With PBEsol, we obtain for AgCuMgSc (F-43m, cubic) a volume per atom of 17.1 A^3/atom. Calculations on MgCu2SnTeSe3 (Cm) with r²SCAN yield a mass density of 5.182 g cm⁻³, an average nearest-neighbor distance ⟨d_NN⟩ of 2.485 Å, a unit-cell parameter a of 8.369 Å, a lattice parameter b of 8.342 Å, a unit cell dimension c of 7.149 Å and a β (conventional cell) of 125.4 deg.